Calculated properties

We ran PBEsol+DMFT on Zr2Ta3NbN2 (P4mm) (-1.6% biaxial strain in the (001) plane) and found that its largest long-lived d-shell local moment in the paramagnetic state is 0.052 μB, its largest instantaneous d-electron local moment is 1.717 μB and its quasiparticle mass enhancement is 1.014.